Calculated properties

amorphous InGaZnO4 (cooled at 270 K/ps), In atom (neighbours O at 2.10, 2.13, 2.15 and 2.17 Å; nearest metal Zn at 3.15 Å; 1.93 Å from the defect) with the most spin in its sphere at an O vacancy (charge +1; the missing O was bonded to 2 In, 1 Ga and 1 Zn; nearest metals In at 1.9 Å, Zn at 2.3 Å, In at 2.8 Å, Ga at 3.3 Å and Ga at 3.4 Å) by r2SCAN (remark: a learned potential made the glass; it may ionize in a larger cell; this form is never the stable one in HSE06) -> atomic s spin population ρ_s in the PAW sphere 0.143 electrons, p component of the local spin magnetization in the PAW sphere 0.076 electrons, local d spin magnetization in the PAW sphere 0.004 electrons
amorphous indium gallium zinc oxide with an atomic ratio of In:Ga:Zn = 1:3:6, Zn atom (neighbours O at 1.90, 1.92 and 1.96 Å; H at 1.89 Å; nearest metal Ga at 2.95 Å; 1.89 Å from the defect) at an O vacancy holding one H (charge 0; as H on metal; the missing O was bonded to 2 In, 1 Ga and 1 Zn; nearest metals In at 1.9 Å, Zn at 2.0 Å, Ga at 2.6 Å, In at 2.6 Å and Zn at 3.0 Å) by HSE06 on r2SCAN geometries (remark: a learned potential made the glass; this form is never the stable one in HSE06) -> atomic s spin population ρ_s in the PAW sphere 0.002 electrons, p component of the local spin magnetization in the PAW sphere 0.003 electrons, local d spin magnetization in the PAW sphere 0.002 electrons
amorphous Ga2O3, Ga atom (neighbours O at 1.83, 1.86, 1.88 and 1.89 Å; nearest metal Ga at 2.85 Å; 1.79 Å from the defect) at an O vacancy (charge +1; the missing O was bonded to 3 Ga; nearest metals Ga at 1.8 Å, Ga at 1.8 Å, Ga at 1.9 Å, Ga at 3.4 Å and Ga at 3.5 Å) by r2SCAN (remark: a learned potential made the glass; this form is never the stable one in HSE06) -> atomic s spin population ρ_s in the PAW sphere 0.002 electrons, p component of the local spin magnetization in the PAW sphere 0.004 electrons, local d spin magnetization in the PAW sphere 0.006 electrons
amorphous indium gallium zinc oxide with an atomic ratio of In:Ga:Zn = 4:1:1, In atom (neighbours O at 2.07, 2.16, 2.18, 2.23 and 2.27 Å; nearest metal In at 3.19 Å; 2.17 Å from the defect) at an O vacancy (charge +1; the missing O was bonded to 4 In; nearest metals In at 2.2 Å, In at 2.2 Å, In at 2.3 Å, In at 2.7 Å and In at 3.8 Å) by HSE06 on r2SCAN geometries (remark: a learned potential made the glass; it may ionize in a larger cell; this form is never the stable one in HSE06) -> atomic s spin population ρ_s in the PAW sphere 0.030 electrons, p component of the local spin magnetization in the PAW sphere 0.016 electrons, local d spin magnetization in the PAW sphere 0.004 electrons
amorphous indium gallium zinc oxide with an atomic ratio of In:Ga:Zn = 1:1:2, In atom (neighbours O at 2.11, 2.16, 2.20, 2.25, 2.25 and 2.26 Å; nearest metal Zn at 3.03 Å; 4.66 Å from the defect) at an O vacancy (charge +1; the missing O was bonded to 1 In, 1 Ga and 2 Zn; nearest metals Ga at 1.7 Å, Zn at 2.2 Å, In at 2.4 Å, Zn at 2.9 Å and Ga at 3.2 Å) by HSE06 on r2SCAN geometries (remark: a learned potential made the glass; this form is never the stable one in HSE06) -> atomic s spin population ρ_s in the PAW sphere 0.002 electrons, p component of the local spin magnetization in the PAW sphere 0.002 electrons, local d spin magnetization in the PAW sphere 0.001 electrons
amorphous indium gallium zinc oxide with an atomic ratio of In:Ga:Zn = 3:2:1, In atom (neighbours O at 2.04, 2.05, 2.12 and 2.34 Å; nearest metal Ga at 3.15 Å; 2.19 Å from the defect) at an O vacancy (charge +1; the missing O was bonded to 2 In and 2 Ga; nearest metals Ga at 1.8 Å, Ga at 1.9 Å, In at 2.2 Å, In at 2.4 Å and Ga at 3.5 Å) by r2SCAN (remark: a learned potential made the glass; this form is never the stable one in HSE06) -> atomic s spin population ρ_s in the PAW sphere -0.001 electrons, p component of the local spin magnetization in the PAW sphere 0.000 electrons, local d spin magnetization in the PAW sphere 0.002 electrons
amorphous In-Ga-Zn oxide (In:Ga:Zn = 1:1:4), Zn atom (neighbours O at 1.93, 1.96 and 2.02 Å; nearest metal Zn at 2.99 Å; 2.16 Å from the defect) at an O vacancy (charge +1; the missing O was bonded to 1 In, 1 Ga and 2 Zn; nearest metals Ga at 1.8 Å, Zn at 2.2 Å, In at 2.5 Å, Zn at 2.6 Å and Zn at 3.2 Å) by HSE06 on r2SCAN geometries (remark: a learned potential made the glass; this form is never the stable one in HSE06) -> atomic s spin population ρ_s in the PAW sphere 0.021 electrons, p component of the local spin magnetization in the PAW sphere 0.020 electrons, local d spin magnetization in the PAW sphere 0.005 electrons
amorphous indium gallium zinc oxide with an atomic ratio of In:Ga:Zn = 4:2:3, In atom (neighbours O at 2.10, 2.12, 2.19, 2.22 and 2.26 Å; H at 2.01 Å; nearest metal Zn at 3.03 Å; 2.01 Å from the defect) at interstitial H (charge 0; as H on metal; nearest metals In at 2.0 Å, In at 2.2 Å, Ga at 2.3 Å, In at 2.5 Å and In at 3.3 Å) by LAK on r2SCAN geometries (remark: a learned potential made the glass; this form is never the stable one in HSE06) -> atomic s spin population ρ_s in the PAW sphere -0.001 electrons, p component of the local spin magnetization in the PAW sphere 0.016 electrons, local d spin magnetization in the PAW sphere 0.014 electrons
amorphous ternary oxide containing gallium and zinc in a mole ratio of 2 to 1, Zn atom (neighbours O at 1.85, 1.89 and 1.91 Å; nearest metal Ga at 2.89 Å; 4.3 Å from the defect) at an O vacancy (charge +1; the missing O was bonded to 3 Ga; nearest metals Ga at 1.9 Å, Ga at 2.1 Å, Ga at 2.4 Å, Ga at 2.8 Å and Zn at 3.1 Å) by r2SCAN (remark: a learned potential made the glass; this form is never the stable one in HSE06) -> atomic s spin population ρ_s in the PAW sphere 0.004 electrons, p component of the local spin magnetization in the PAW sphere 0.002 electrons, local d spin magnetization in the PAW sphere 0.001 electrons
amorphous ternary oxide containing indium and zinc in a mole ratio of 1 to 3, In atom (neighbours O at 2.04, 2.11, 2.13, 2.14 and 2.44 Å; nearest metal Zn at 3.06 Å; 2.52 Å from the defect) at an O vacancy (charge +1; the missing O was bonded to 2 In and 2 Zn; nearest metals In at 2.0 Å, Zn at 2.4 Å, In at 2.5 Å, Zn at 2.7 Å and Zn at 2.8 Å) by r2SCAN (remark: a learned potential made the glass; it may ionize in a larger cell; this form is never the stable one in HSE06) -> atomic s spin population ρ_s in the PAW sphere 0.006 electrons, p component of the local spin magnetization in the PAW sphere 0.002 electrons, local d spin magnetization in the PAW sphere 0.002 electrons
amorphous In-Ga-Zn oxide (In:Ga:Zn = 3:1:2), O atom (neighbours Zn at 2.01 Å (which has 4 O), Zn at 2.04 Å (4 O), In at 2.12 Å (5 O), In at 2.26 Å (6 O); H at 2.17 Å; 2.17 Å from the defect) at interstitial H (charge 0; as H on metal; nearest metals Zn at 1.8 Å, In at 2.3 Å, In at 2.8 Å, Zn at 3.0 Å and Ga at 3.1 Å) by HSE06 on r2SCAN geometries (remark: a learned potential made the glass; the structure isn't a minimum in HSE06; this form is never the stable one in HSE06) -> atomic s spin population ρ_s in the PAW sphere 0.008 electrons, p component of the local spin magnetization in the PAW sphere 0.146 electrons
amorphous ternary oxide containing indium and zinc in a mole ratio of 1 to 1, O atom (neighbours Zn at 2.06 Å (which has 4 O), Zn at 2.15 Å (5 O), In at 2.18 Å (6 O), In at 2.28 Å (5 O); 2.84 Å from the defect) at an O vacancy (charge +1; the missing O was bonded to 2 In and 1 Zn; nearest metals In at 1.9 Å, In at 2.0 Å, Zn at 2.1 Å, Zn at 3.4 Å and Zn at 3.4 Å) by LAK on r2SCAN geometries (remark: a learned potential made the glass; it may ionize in a larger cell; this form is never the stable one in HSE06) -> atomic s spin population ρ_s in the PAW sphere 0.009 electrons, p component of the local spin magnetization in the PAW sphere 0.070 electrons
amorphous ternary oxide containing gallium and zinc in a mole ratio of 5 to 1, O atom (neighbours Ga at 1.82 Å (which has 4 O), Ga at 1.88 Å (3 O), Zn at 2.18 Å (5 O); 2.97 Å from the defect) at an O vacancy holding one H (charge 0; as H on metal; the missing O was bonded to 3 Ga; nearest metals Ga at 1.5 Å, Ga at 1.8 Å, Ga at 2.1 Å, Ga at 3.2 Å and Ga at 3.7 Å) by HSE06 on r2SCAN geometries (remark: a learned potential made the glass; this form is never the stable one in HSE06) -> atomic s spin population ρ_s in the PAW sphere 0.007 electrons, p component of the local spin magnetization in the PAW sphere 0.051 electrons
amorphous In-Ga oxide (In:Ga = 1:5), Ga atom (neighbours O at 1.85, 1.88 and 1.91 Å; H at 1.57 Å; nearest metal In at 3.18 Å; 1.56 Å from the defect) at an O vacancy holding one H (charge 0; as H on metal; the missing O was bonded to 1 In and 2 Ga; nearest metals Ga at 1.9 Å, In at 2.1 Å, Ga at 2.1 Å, Ga at 3.1 Å and Ga at 3.6 Å) by r2SCAN (remark: a learned potential made the glass; this form is never the stable one in HSE06) -> atomic s spin population ρ_s in the PAW sphere 0.012 electrons, p component of the local spin magnetization in the PAW sphere 0.020 electrons, local d spin magnetization in the PAW sphere 0.002 electrons
amorphous In-Ga oxide (In:Ga = 2:1), In atom (neighbours O at 2.13, 2.14, 2.16, 2.19 and 2.23 Å; nearest metal Ga at 3.02 Å; 4.88 Å from the defect) at an O vacancy holding one H (charge 0; as H on metal; the missing O was bonded to 2 In and 2 Ga; nearest metals Ga at 1.9 Å, Ga at 2.1 Å, In at 2.2 Å, In at 2.6 Å and Ga at 3.4 Å) by r2SCAN (remark: a learned potential made the glass; it may ionize in a larger cell; this form is never the stable one in HSE06) -> atomic s spin population ρ_s in the PAW sphere 0.006 electrons, p component of the local spin magnetization in the PAW sphere 0.002 electrons, local d spin magnetization in the PAW sphere 0.001 electrons
amorphous ternary oxide containing indium and zinc in a mole ratio of 5 to 1, In atom (neighbours O at 2.09, 2.10, 2.20 and 2.25 Å; nearest metal In at 3.17 Å; 2.09 Å from the defect) with the most spin in its sphere at an O vacancy (charge +1; the missing O was bonded to 3 In; nearest metals In at 2.1 Å, In at 2.5 Å, In at 2.6 Å, In at 3.1 Å and In at 3.3 Å) by r2SCAN (remark: a learned potential made the glass; it may ionize in a larger cell; this form is never the stable one in HSE06) -> atomic s spin population ρ_s in the PAW sphere 0.109 electrons, p component of the local spin magnetization in the PAW sphere 0.051 electrons, local d spin magnetization in the PAW sphere 0.001 electrons
amorphous In-Ga-Zn oxide (In:Ga:Zn = 1:3:2), O atom (neighbours Ga at 1.81 Å (which has 4 O), Ga at 1.82 Å (3 O), Zn at 1.99 Å (5 O); 2.82 Å from the defect) at an O vacancy (charge +1; the missing O was bonded to 2 Ga and 1 Zn; nearest metals Ga at 1.8 Å, Ga at 1.9 Å, Zn at 2.7 Å, Ga at 3.5 Å and Zn at 3.6 Å) by r2SCAN (remark: a learned potential made the glass; this form is never the stable one in HSE06) -> atomic s spin population ρ_s in the PAW sphere 0.004 electrons, p component of the local spin magnetization in the PAW sphere 0.064 electrons
amorphous indium gallium zinc oxide with an atomic ratio of In:Ga:Zn = 2:1:2, O atom (neighbours Ga at 1.84 Å (which has 3 O), In at 2.12 Å (4 O), In at 2.24 Å (6 O); 3.06 Å from the defect) at an O vacancy (charge +1; the missing O was bonded to 2 In, 1 Ga and 1 Zn; nearest metals Ga at 1.8 Å, Zn at 1.9 Å, In at 2.7 Å, In at 2.8 Å and Zn at 3.3 Å) by r2SCAN (remark: a learned potential made the glass; this form is never the stable one in HSE06) -> atomic s spin population ρ_s in the PAW sphere 0.004 electrons, p component of the local spin magnetization in the PAW sphere 0.054 electrons
amorphous ternary oxide containing gallium and zinc in a mole ratio of 1 to 1, Ga atom (neighbours O at 1.83, 1.83 and 1.92 Å; nearest metal Ga at 2.61 Å; 4.38 Å from the defect) with the most spin in its sphere at an O vacancy holding one H (charge 0; as H on metal; the missing O was bonded to 3 Ga; nearest metals Ga at 1.8 Å, Ga at 1.9 Å, Ga at 2.3 Å, Zn at 3.1 Å and Zn at 3.2 Å) by HSE06 on r2SCAN geometries (remark: a learned potential made the glass; this form is never the stable one in HSE06) -> atomic s spin population ρ_s in the PAW sphere 0.087 electrons, p component of the local spin magnetization in the PAW sphere 0.102 electrons, local d spin magnetization in the PAW sphere 0.014 electrons
amorphous In-Zn oxide (In:Zn = 2:1), In atom (neighbours O at 2.06, 2.12, 2.14 and 2.38 Å; nearest metal Zn at 2.93 Å; 1.84 Å from the defect) with the most spin in its sphere at an O vacancy (charge +1; the missing O was bonded to 3 In; nearest metals In at 1.8 Å, In at 2.3 Å, In at 3.4 Å, In at 3.6 Å and In at 3.7 Å) by HSE06 on r2SCAN geometries (remark: a learned potential made the glass; it may ionize in a larger cell; this form is never the stable one in HSE06) -> atomic s spin population ρ_s in the PAW sphere 0.136 electrons, p component of the local spin magnetization in the PAW sphere 0.075 electrons, local d spin magnetization in the PAW sphere 0.005 electrons
amorphous ternary oxide containing indium and gallium in a mole ratio of 1 to 2, In atom (neighbours O at 2.13, 2.18, 2.22, 2.25 and 2.26 Å; H at 2.06 Å; nearest metal Ga at 3.08 Å; 2.06 Å from the defect) at an O vacancy holding one H (charge 0; as H on metal; the missing O was bonded to 2 In and 1 Ga; nearest metals Ga at 1.8 Å, In at 2.2 Å, In at 2.3 Å, Ga at 3.0 Å and Ga at 3.4 Å) by HSE06 on r2SCAN geometries (remark: a learned potential made the glass; this form is never the stable one in HSE06) -> atomic s spin population ρ_s in the PAW sphere 0.003 electrons, p component of the local spin magnetization in the PAW sphere 0.005 electrons, local d spin magnetization in the PAW sphere 0.002 electrons
amorphous indium gallium zinc oxide with an atomic ratio of In:Ga:Zn = 5:1:6, O atom (neighbours Zn at 1.96 Å (which has 4 O), Zn at 1.99 Å (4 O), Zn at 2.04 Å (4 O), Zn at 2.07 Å (4 O); 2.34 Å from the defect) at interstitial H (charge 0; as H on metal; nearest metals Zn at 1.7 Å, Zn at 2.0 Å, Zn at 2.5 Å, In at 2.6 Å and Zn at 3.0 Å) by r2SCAN (remark: a learned potential made the glass; the structure isn't a minimum in HSE06; this form is never the stable one in HSE06) -> atomic s spin population ρ_s in the PAW sphere 0.005 electrons, p component of the local spin magnetization in the PAW sphere 0.166 electrons
amorphous In-Zn oxide (In:Zn = 1:2), In atom (neighbours O at 2.07, 2.08, 2.11, 2.16 and 2.16 Å; nearest metal Zn at 3.03 Å; 4.54 Å from the defect) at interstitial H (charge 0; as H on metal; nearest metals Zn at 1.7 Å, Zn at 1.8 Å, Zn at 2.9 Å, In at 3.1 Å and Zn at 3.2 Å) by HSE06 on r2SCAN geometries (remark: a learned potential made the glass; this form is never the stable one in HSE06) -> atomic s spin population ρ_s in the PAW sphere -0.002 electrons, p component of the local spin magnetization in the PAW sphere 0.000 electrons, local d spin magnetization in the PAW sphere 0.002 electrons
amorphous ternary oxide containing indium and gallium in a mole ratio of 1 to 1, In atom (neighbours O at 2.03, 2.07 and 2.08 Å; nearest metal Ga at 2.93 Å; 1.49 Å from the defect) with the most spin in its sphere at an O vacancy (charge +1; the missing O was bonded to 1 In and 2 Ga; nearest metals In at 1.5 Å, Ga at 1.8 Å, Ga at 3.5 Å, Ga at 3.5 Å and In at 3.5 Å) by LAK on r2SCAN geometries (remark: a learned potential made the glass; this form is never the stable one in HSE06) -> atomic s spin population ρ_s in the PAW sphere 0.080 electrons, p component of the local spin magnetization in the PAW sphere 0.097 electrons, local d spin magnetization in the PAW sphere 0.008 electrons